{"formula": "CaPbSn2Te4", "sg": "Cmmm", "xc": "r²SCAN", "configurational energy (P2/m ordering taken as zero) [meV per atom]": -10.15}
{"formula": "BaO6Br2", "sg": "C2/c", "xc": "SevenNet-0 (machine-learned potential)", "remark": "doubtful: it relaxed to a cell whose proportions differ from the given one's by over 8%", "incompressibility [GPa]": 25}
{"formula": "ordered In0.5Ga0.5Bi", "sg": "P-4m2", "xc": "r²SCAN", "V/N [Å³/atom]": 35.3}
{"formula": "LaMg2Si2", "sg": "P-3m1", "xc": "r²SCAN", "V/N [Å³/atom]": 24.7}
{"formula": "PbSnO3", "sg": "C2/m", "case": "6 GPa", "xc": "PET-OMAD-S (machine-learned potential)", "enthalpy with the Fd-3m phase taken as zero [meV per atom]": -79.29}
{"formula": "Cu2MnSiSSe3", "sg": "Cm", "xc": "LC-ωPBE", "remark": "doubtful: the result may have an error that comes from the set-up or the analysis", "strong-absorption onset (α = 10 μm⁻¹) [eV]": 7.545}
{"formula": "NiAgCu2", "sg": "P2/m", "case": "+2% biaxial strain in the (100) plane", "xc": "SOGGA", "calculated VBM–CBM gap [eV]": 0.00}
{"formula": "BaY2FeO6", "sg": "R-3", "xc": "r²SCAN", "V/N [Å³/atom]": 14.8}
{"formula": "InGa3PBi3", "sg": "Pmm2", "xc": "GGA-PBEsol", "V/N [Å³/atom]": 29.7}
{"formula": "C3Si5", "sg": "Pmm2", "xc": "GGA-PBEsol", "ΔEf [eV per atom]": 0.51}
{"formula": "NaTi2O4", "sg": "Fd-3m", "xc": "LAK", "calculated VBM–CBM gap [eV]": 0.00}
{"formula": "LiIn3P2Te2", "sg": "P-4m2", "xc": "HSE", "calculated VBM–CBM gap [eV]": 1.62}